Calculated properties

According to r2SCAN+rVV10, the reaction Ti-O + H2S → Ti-SH + H-O of one molecule with one Ti-O bond in amorphous TiO2 (at one 1.88 Å bond picked for a low transition state, with the attacked Ti bonded to 6 O, and the leaving O to 3 Ti at angles of 94° and 131° to the bond, in the product) (remark: a learned potential made the glass; other bonds change too; the attacked bond doesn't fully break) has a Bader charge on Ti at the site of attack of 2.27 e, a leaving O Bader charge of -1.30 e, a Bader charge of the molecule-derived S of -0.46 e and a Bader charge of the transferred hydrogen of 0.64 e.